First-principles data

## GeH4* on bixbyite In2O3(111) fluorinated with 3.4 bridging F per nm², intact molecule, surface coverage 0.56 nm^-2
r²SCAN+rVV10 results
remark: at best metastable, as a reacted form is lower in r2SCAN+rVV10
closest nonbonded contact between adsorbate H and surface In: 2.55 Å
largest change in Ge–H bond distance upon adsorption: 0.011 Å